Calculated properties

Formula, Space group, System, Method, Remark, Highest phonon wavenumber at q = 0 (without LO–TO splitting) [cm⁻¹]
HgSiNP, P3m1, +0.75% [11-20] uniaxial strain, PET-OMat-S (machine-learned potential), without LO-TO splitting, 922